First-principles data

Q: What does optB88-vdW//rev-vdW-DF2 give for adsorbed CH₃CH(CH₃)CH₂CH(CH₃)CH₃ on Ru(10-11) (remark: the same calculation in rev-vdW-DF2 missed its lab check)?
A: The binding energy to the surface (negative if bound) is -0.90 eV and the formation energy ΔE_f with respect to gaseous CH₄ and H₂ is 2.85 eV.

Q: What does RPBE//rev-vdW-DF2 give for SiF₃CH₃ on Ni/Si-terminated NiSi(111) (remark: the same calculation in rev-vdW-DF2 missed its lab check)?
A: The binding energy to the surface (negative if bound) is 0.11 eV and the E_form using CH₄, SiH₄, HF and H₂ gases as references is -3.27 eV.

Task: estimate the r²SCAN+rVV10//rev-vdW-DF2 result for adsorbed N₂ on Ni(111) (remark: the same calculation in rev-vdW-DF2 missed its lab check).
Answer: binding energy to the surface (negative if bound) -0.59 eV and formation energy ΔE_f with respect to gaseous NH₃ and H₂ 1.40 eV

Task: estimate the ωB97M-V//r²SCAN+rVV10 result for atomic Cl adsorbed on α-quartz SiO2(10-10) with 7.6 vicinal silanols per nm² (coverage 0.76 per nm²) (remark: the same calculation in r2SCAN+rVV10 missed its lab check).
Answer: ΔE_ads (negative means binding) -0.18 eV and adsorption energy with respect to 1/2 Cl₂(g) 1.07 eV

Q: What does HSE06-D3//r²SCAN+rVV10 give for Cl2 adsorbed on bare GaN(10-10) (coverage 1.01 per nm², intact) (remark: not checked against measurements; at best metastable, as a reacted form is lower in r2SCAN+rVV10)?
A: The ΔE_ads (negative means binding) is -0.76 eV.

Task: estimate the rev-vdW-DF2//r²SCAN+rVV10 result for CH₄ on the clean rutile SnO₂(110) surface (coverage 0.78 per nm², intact) (remark: depends on the slab's thickness).
Answer: ΔE_ads (negative means binding) -0.29 eV

Task: estimate the optB88-vdW//rev-vdW-DF2 result for SiHCl₃ on Si/Ti-terminated Ti₅Si₃(0001) (remark: the same calculation in rev-vdW-DF2 missed its lab check; the program warned about an electronic state).
Answer: binding energy to the surface (negative if bound) -2.58 eV and formation energy taking HCl(g), SiH₄(g) and H₂(g) as reference states -5.07 eV

Task: estimate the RPBE//rev-vdW-DF2 result for atomic Cl adsorbed on Si-terminated tetragonal MoSi2(112) precovered with 4.0 N(CH3)2 per nm² (1.24 nm² cell) (remark: the same calculation in rev-vdW-DF2 missed its lab check on clean surfaces).
Answer: binding energy to the surface (negative if bound) -2.98 eV and coverage-induced change in adsorption energy from the clean surface (positive if weaker) 0.47 eV

Task: estimate the vdW-DF2 result for AlMe3 adsorbed on bare TaC(100) (coverage 0.78 per nm², intact) (remark: the same calculation in r2SCAN+rVV10 missed its lab check; counts from the monomer, though the vapour can be largely dimers).
Answer: ΔE_ads (negative means binding) -1.07 eV

Task: estimate the r²SCAN+rVV10//rev-vdW-DF2 result for SiF₂/NiSi₂(111) (Si-terminated) (remark: the same calculation in rev-vdW-DF2 missed its lab check).
Answer: binding energy to the surface (negative if bound) -1.78 eV and formation energy taking HF(g), SiH₄(g) and H₂(g) as reference states -2.64 eV

Task: estimate the rev-vdW-DF2//r²SCAN+rVV10 result for 1,2,4-triazole adsorbed on amorphous Si2N2O with 1.7 NH2, 3.4 OH and 3.4 NH per nm² (coverage 0.85 per nm², intact) (remark: not checked against measurements; one small patch, and a learned potential made the glass; the surface is metastable, as it has a lower form).
Answer: ΔE_ads (negative means binding) -0.83 eV

Task: estimate the rev-vdW-DF2//r²SCAN+rVV10 result for thiophene adsorbed on bare monoclinic HfO2(-111) (coverage 0.76 per nm², intact) (remark: not checked against measurements).
Answer: ΔE_ads (negative means binding) -0.87 eV

Q: What does HSE06-D3//r²SCAN+rVV10 give for SiH3(NiPr2) adsorbed on hydroxylated bixbyite Y2O3(111), with 3.1 bridging OH per nm² (coverage 0.52 per nm², intact) (remark: not checked against measurements)?
A: The ΔE_ads (negative means binding) is -1.72 eV.

Task: estimate the r²SCAN+rVV10 result for AlCl adsorbed on hydroxylated α-Al2O3(0001), with 15.3 bridging OH per nm² (coverage 0.73 per nm², intact) (remark: not checked against measurements; partly dissociated, with a bond stretched by over 18%).
Answer: ΔE_ads (negative means binding) -1.23 eV

Task: estimate the HSE06-D3//r²SCAN+rVV10 result for AlCl₃ on amorphous Si₃N₄ (4.3 F and 4.3 NH per nm²) (coverage 0.86 per nm², intact) (remark: not checked against measurements; one small patch, and a learned potential made the glass; counts from the monomer, though the vapour can be largely dimers; the surface is metastable, as it has a lower form).
Answer: ΔE_ads (negative means binding) -1.89 eV

Q: What does optB88-vdW//rev-vdW-DF2 give for adsorbed Al(CH₃)I₂ on Mo(110) (remark: the same calculation in rev-vdW-DF2 missed its lab check; a bond is so stretched that an adsorbate may be little more than its pieces; a pose with a barely broken bond is lower; some starts fell apart, so it may be short-lived)?
A: The binding energy to the surface (negative if bound) is -4.02 eV and the formation energy referenced to solid Al and gas-phase CH₄, HI and H₂ is -5.53 eV.

Q: What does rev-vdW-DF2 give for an atom of chlorine bound to the silicon-terminated (111) face of CoSi₂ already covered with 10.8 oxygen atoms per square nanometer (1.12 nm² cell) (remark: this method missed its lab check on clean surfaces; the surface itself rearranges; the layer rearranges into a lower form than its reference; the layer has a lower arrangement that the search missed; may include a further rebuilding of the surface)?
A: The binding energy to the surface (negative if bound) is -3.81 eV and the coverage-induced change in adsorption energy from the clean surface (positive if weaker) is -0.59 eV.

Task: estimate the r²SCAN+rVV10 result for MoCl5 adsorbed on bare RuO2(110) (coverage 0.85 per nm², intact) (remark: this method missed its lab check; the slab's magnetism is unchecked; the slab's magnetism is probably much exaggerated; at best metastable, as a reacted form is lower in r2SCAN+rVV10).
Answer: ΔE_ads (negative means binding) -2.34 eV

Q: What does rev-vdW-DF2 give for SiH3CH3 adsorbed on Co/Si-terminated CoSi(100) (remark: this method missed its lab check)?
A: The binding energy to the surface (negative if bound) is -1.22 eV and the formation energy taking CH₄(g), SiH₄(g) and H₂(g) as reference states is -0.97 eV.

Task: estimate the ωB97M-V//r²SCAN+rVV10 result for GaCl₃ on OH/H-terminated Si(100)-(2×1), one of each per dimer, with the OH groups all on one side of the dimer row (coverage 0.85 per nm², intact) (remark: not checked against measurements; counts from the monomer, though the vapour can be largely dimers).
Answer: ΔE_ads (negative means binding) -1.59 eV

Q: What does optB88-vdW//rev-vdW-DF2 give for the Si-terminated TiSi(210) slab with SiCl₂ adsorbed (bulk axes b < c < a) (remark: the same calculation in rev-vdW-DF2 missed its lab check)?
A: The binding energy to the surface (negative if bound) is -2.42 eV and the formation energy taking HCl(g), SiH₄(g) and H₂(g) as reference states is -2.67 eV.

Task: estimate the RPBE-D3//r²SCAN+rVV10 result for Si(nPr)Cl3 adsorbed on Si0.5Ge0.5(100)-(2×1), with one H on each dimer atom (coverage 0.82 per nm², intact) (remark: not checked against measurements; one random arrangement of the alloy).
Answer: ΔE_ads (negative means binding) -0.42 eV

Task: estimate the r²SCAN+rVV10//rev-vdW-DF2 result for SiBr₃CH₃/Mo₃Si(110) (Si-terminated) (remark: the same calculation in rev-vdW-DF2 missed its lab check; an adsorbed state has a lower form, perhaps behind a barrier).
Answer: binding energy to the surface (negative if bound) -0.69 eV and E_form using CH₄, SiH₄, HBr and H₂ gases as references -3.04 eV

Task: estimate the HSE06-D3//r²SCAN+rVV10 result for SiMe2(NMe2)2 adsorbed on a free monolayer of MoS2, with one top S in 16 missing (coverage 0.72 per nm², intact) (remark: not checked against measurements).
Answer: ΔE_ads (negative means binding) -0.86 eV

Q: What does r²SCAN+rVV10 give for HCl adsorbate on non-crystalline Ta₂O₅ with an areal density of 4.7 OH groups per nm² (coverage 0.79 per nm², intact) (remark: not checked against measurements; one small patch, and a learned potential made the glass; the surface is metastable, as it has a lower form; at best metastable, as a reacted form is lower in r2SCAN+rVV10)?
A: The ΔE_ads (negative means binding) is -0.48 eV.

Task: estimate the RPA@PBEsol//r²SCAN+rVV10 result for AlMe2Cl adsorbed on TiN(111), with a full layer of O in the places of the next N (coverage 1.08 per nm², intact) (remark: not checked against measurements; partly dissociated, with a bond stretched by over 18%; an idealized termination; counts from the monomer, though the vapour can be largely dimers; a bond of the surface opens).
Answer: ΔE_ads (negative means binding) -1.31 eV

Task: estimate the HSE06-D3//r²SCAN+rVV10 result for HF adsorbed on hydroxylated monoclinic ZrO2(001), with 7.5 bridging OH per nm² (coverage 0.93 per nm², intact) (remark: not checked against measurements; at best metastable, as a reacted form is lower in r2SCAN+rVV10).
Answer: ΔE_ads (negative means binding) -0.47 eV

Q: What does rev-vdW-DF2 give for atomic Cl adsorbed on Al/Sc-terminated Al3Sc(111) precovered with 8.6 Cl per nm² (1.16 nm² cell) (remark: this method missed its lab check on clean surfaces)?
A: The binding energy to the surface (negative if bound) is -3.55 eV and the coverage-induced change in adsorption energy from the clean surface (positive if weaker) is 0.47 eV.

Task: estimate the optB88-vdW//rev-vdW-DF2 result for TiCl₄ adsorbed on Si-terminated C54 TiSi₂(111) with 8.8 × 10¹⁴ atoms/cm² of predeposited Si (1.36 nm² cell) (remark: the same calculation in rev-vdW-DF2 missed its lab check on clean surfaces).
Answer: binding energy to the surface (negative if bound) -0.65 eV and coverage-induced change in adsorption energy from the clean surface (positive if weaker) 0.14 eV

Task: estimate the RPBE//rev-vdW-DF2 result for adsorbed F atom on Si-precovered Ir(211), Si precoverage 16.4 × 10¹⁴ cm⁻² (1.09 nm² cell) (remark: the same calculation in rev-vdW-DF2 missed its lab check on clean surfaces; the surface itself rearranges; the layer is metastable).
Answer: binding energy to the surface (negative if bound) -5.09 eV and coverage-induced change in adsorption energy from the clean surface (positive if weaker) -1.31 eV

Q: What does RPBE//rev-vdW-DF2 give for HMe-amd adsorbed on Al/Ni-terminated NiAl(110) (HMe-amd: N,N'-dimethylacetamidine) (remark: the same calculation in rev-vdW-DF2 missed its lab check)?
A: The binding energy to the surface (negative if bound) is 0.29 eV and the formation energy taking CH₄(g), NH₃(g) and H₂(g) as reference states is 5.62 eV.

Q: What does RPBE//rev-vdW-DF2 give for WOF3 adsorbed on Si-terminated tetragonal WSi2(112) (remark: the same calculation in rev-vdW-DF2 missed its lab check; some starts fell apart, so it may be short-lived)?
A: The binding energy to the surface (negative if bound) is -2.21 eV and the formation energy referenced to solid W and gas-phase HF, H₂O and H₂ is -2.38 eV.